Q: What does PBEsol on HSE06 bands + spin-orbit coupling give for holes in InGaN2 (space group Pmc21)?
A: The conductivity mass at 300 K (a) is 0.49 m_e, the conductivity mass at 300 K (b) is 2.0 m_e and the conductivity mass at 300 K (c) is 2.1 m_e.

Task: estimate the r2SCAN+U result for glaserite-type Na3Fe(PO4)2.
Answer: rms displacement along one axis at 0 K (Na) 0.070 Å, rms displacement along one axis at 0 K (Fe) 0.040 Å, rms displacement along one axis at 0 K (P) 0.040 Å and rms displacement along one axis at 0 K (O) 0.060 Å

In the lab, BaO (cubic, Fm-3m) shows a zone-centre LO phonon of 425 cm⁻¹. In the lab, BaO (rock salt, Fm-3m) shows a Debye temperature of 296.4 K (280 K, from elastic constants, Hill average of single-crystal constants).
Task: estimate the r2SCAN+rVV10 result for barium oxide (space group P63/mmc).
Answer: highest phonon frequency 431 cm-1, highest longitudinal phonon frequency at gamma 431 cm-1, mean phonon frequency 178 cm-1, Debye temperature of the mean phonon frequency 342 K, widest phonon gap 0 cm-1 and zero point energy 33.2 meV/atom

Q: What does HSE06 + spin-orbit coupling give for β-zirconium diiodide?
A: The undoped Seebeck coefficient (900 K) is -68 μV/K.